| compound | theory | result |
|---|---|---|
| P4/mcc TaTe4(100) on P6/mmm YSi2(11-20) | r2SCAN+rVV10 | separation work 0.66 J/m2; shortest nearest-neighbour distance across the interface 2.96 Å; contact potential difference 1.02 eV |
| Ag3PS4(010) on top of RbN3(100) | r2SCAN+rVV10 | separation work 0.39 J/m2; shortest nearest-neighbour distance across the interface 2.44 Å; interfacial dipole 1.36 eV |